First-principles data

CuAu12Zn3 (P4/mmm); DFT-r2SCAN; reflectance (λ = 450 nm) 50 %; reflectance (λ = 550 nm) 50 %; reflectance (λ = 633 nm) 85 %; reflectance (λ = 650 nm) 86 %
ZrCoB4 (Pbam); DFT-r2SCAN; reflectance (λ = 450 nm) 42 %; reflectance (λ = 550 nm) 44 %; reflectance (λ = 633 nm) 49 %; reflectance (λ = 650 nm) 50 %
Ba5YS6 (C2/m); r2SCAN+rVV10; reflectance (λ = 450 nm) 15 %; reflectance (λ = 550 nm) 11 %; reflectance (λ = 633 nm) 9 %; reflectance (λ = 650 nm) 8 %
Sr2MgCu4Zn3 (P-4m2); DFT-r2SCAN; reflectance (λ = 450 nm) 71 %; reflectance (λ = 550 nm) 80 %; reflectance (λ = 633 nm) 82 %; reflectance (λ = 650 nm) 81 %
CuAl (Cm); DFT-r2SCAN; reflectance (λ = 450 nm) 74 %; reflectance (λ = 550 nm) 73 %; reflectance (λ = 633 nm) 73 %; reflectance (λ = 650 nm) 73 %
Ag3SnTe4 (I-42m); r2SCAN+rVV10; reflectance (λ = 450 nm) 25 %; reflectance (λ = 550 nm) 20 %; reflectance (λ = 633 nm) 23 %; reflectance (λ = 650 nm) 25 %
Ba2Zn4GaAl3 (P-4m2); DFT-r2SCAN; reflectance (λ = 450 nm) 55 %; reflectance (λ = 550 nm) 54 %; reflectance (λ = 633 nm) 55 %; reflectance (λ = 650 nm) 55 %
Nb5Mo (Cmmm); DFT-r2SCAN; reflectance (λ = 450 nm) 59 %; reflectance (λ = 550 nm) 57 %; reflectance (λ = 633 nm) 58 %; reflectance (λ = 650 nm) 58 %
ordered Zr0.25Ti0.75Ru (Pmmm); DFT-r2SCAN; reflectance (λ = 450 nm) 59 %; reflectance (λ = 550 nm) 58 %; reflectance (λ = 633 nm) 58 %; reflectance (λ = 650 nm) 58 %
Y2Ni4In3 (Cmce); DFT-r2SCAN; reflectance (λ = 450 nm) 49 %; reflectance (λ = 550 nm) 49 %; reflectance (λ = 633 nm) 53 %; reflectance (λ = 650 nm) 54 %
Y2Pd3ZnGe4 (P-4m2); DFT-r2SCAN; reflectance (λ = 450 nm) 46 %; reflectance (λ = 550 nm) 47 %; reflectance (λ = 633 nm) 50 %; reflectance (λ = 650 nm) 51 %
Hf4CoZn3 (P4/mmm); DFT-r2SCAN; reflectance (λ = 450 nm) 50 %; reflectance (λ = 550 nm) 54 %; reflectance (λ = 633 nm) 55 %; reflectance (λ = 650 nm) 55 %